Calculated properties

Task: estimate the HSE06+D3 result for arsenolite (arsenic trioxide) (Fd-3m).
Answer: net magnetic moment μ 0.00 μ_B/atom